Computed values

HSE06 gives a sheet of MnPS$_3$ (C2/m, monoclinic) (2-layer slab) (remark: not the ground state) a calculated band gap E$_g$ of 1.9 eV. Experimentally, bulk MnPS3 (monoclinic, C2/m) has a band gap of 3.0 eV.
GGA-PBEsol gives the TiTaC$_2$ (11-20) surface (R-3m, rhombohedral) (4.6-Å-thick slab) a surface formation energy of 4.0 J/m2.
HSE03 predicts that SbTiNbO$_6$ (P-1, triclinic) has a calculated largest E$_g$ near the Fermi energy of 3.171 eV and a calculated E$_{LUMO}$ − E$_{HOMO}$ of 3.171 eV.
PET-MAD-S 1.6 (machine-learned potential) gives LaTiSi$_2$ (Pmc2$_1$, orthorhombic) an atomic volume of 21 Å^3/atom.